- Tl2LiAlH6 (Fm-3m, #225): LDA elastic stiffness c44 27.02 GPa, median optical transition energy E_med 4.392 eV, Poisson's ratio (Hill) 0.296, speed of sound (longitudinal, polycrystalline) 3.265 km s⁻¹, speed of sound (shear waves, polycrystal) 1.757 km s⁻¹, θD from elastic constants 260.4 K
- Sn4HgSe5 (I4/mmm, #139): PET-OMat-S (machine-learned potential) average volume per atom 27.2 Å3/atom
- CdCN2 (R-3m, #166): PBEsol B0 98 GPa
- CsPdBr3 (P63/mmc, #194), in the unit cell of CsNiBr3: r2SCAN density of electronic states g(E) within roughly 0.2 eV on either side of the Fermi level 0.971 states/eV per atom
- ordered TlBr0.8I0.2 (C2/m, #12), biaxially strained by +1.5% in the (001) plane: r2SCAN unit cell dimension a 16.04 angstrom, length of lattice vector b 4.855 angstrom, lattice parameter c 11.40 angstrom, density 6.278 g/cm³, average distance from each atom to its closest neighbor 3.353 angstrom, shortest bond length from Tl to its first coordination sphere 3.318 angstrom
- Pb2CaB2Se6 (C2/m, #12): N12 reciprocal of the direction-averaged inverse hole effective mass 0.790 m_0
- Fe2PtPd3Rh2 (Pmmm, #47): PBEsol+DMFT computed band gap 0.00 eV
- In2Ga4PSb5 (Cm, #8): PET-OMat-S (machine-learned potential) wavenumber of the lowest-lying optical phonon at the Brillouin zone centre (negative if imaginary) 34.38 1/cm